Computed values

We ran PBE+D3(BJ) on ordered In0.75Ga0.25As0.25P0.75 [Pm, #6] and found that its excess enthalpy over a mechanical mixture of Amm2 In3GaP4 and Amm2 In3GaAs4 is 6.258 meV atom⁻¹.